{"formula": "a free-standing (010) film of 8 cation layers cut from polar orthorhombic (Pca21) Hf0.5Zr0.5O2", "case": "polar axis c, Hf and Zr in alternate planes, bare", "xc": "one-shot HSE06 on r2SCAN+rVV10 orbitals and geometries", "remark": "not checked against measurements; the k-mesh can miss a band edge", "electron affinity (from the bulk band edge, mean of both faces) [eV]": 2.64}
{"formula": "a free-standing (101) film of 8 cation layers cut from polar orthorhombic (Pca21) HfO2", "case": "polar axis c, in-plane lattice relaxed, with areas as cut, with 1 × (OH⁻ added on the positive face and H⁺ added on the negative face) per 36 Å² cell", "xc": "HSE06 on r2SCAN+rVV10 geometries", "remark": "not checked against measurements; sensitive to the arrangement of H; the k-mesh can miss a band edge", "electron affinity (from the bulk band edge, polarization's positive face) [eV]": 0.95, "electron affinity (from the bulk band edge, polarization's negative face) [eV]": 0.87}
{"formula": "isolated slab with 5 metal-atom layers built from bulk ferroelectric Pca21 ZrO2 in the (111) orientation", "case": "polar axis c, with 1 × (O²⁻ added on the positive face and O²⁻ taken off on the negative face) per 46 Å² cell", "xc": "one-shot HSE06 on r2SCAN+rVV10 orbitals and geometries", "remark": "not checked against measurements; the k-mesh can miss a band edge", "electron affinity (from the bulk band edge, polarization's positive face) [eV]": 1.45, "electron affinity (from the bulk band edge, polarization's negative face) [eV]": 1.26}